First-principles data

Compound & Space group & Case & Theory & Remark & Result \\
\hline
Li$_{2}$BaTe$_{2}$ (lithium barium telluride) & No. 139 & - & DFT (PBEsol) & - & average volume per atom 28 Å³ per atom \\
3R-MoS$_{2}$ & No. 160 & at 1 GPa & vdW-DF-cx & - & lowest ω$_{opt}$(Γ) (< 0 if imaginary) 288.7 cm⁻¹ \\
Ca-Mg-Pt-Al compound CaMgPt$_{2}$Al & No. 119 & - & DFT (PBEsol) & - & stiffness matrix element C33 169.2 GPa; stiffness matrix element C44 27.19 GPa; Drude plasma energy ħω_p averaged over directions 5.552 eV; intraband plasma energy for polarisation parallel to the basal plane 5.260 eV; Drude ħω_p (c-axis component) 6.093 eV; orientation-averaged ρλ product 12.98 10⁻¹⁶ Ω m² \\
InFeB$_{2}$O$_{6}$ & No. 148 & - & PBEsol+U & not the ground state & calculated energy band gap 2.4 eV \\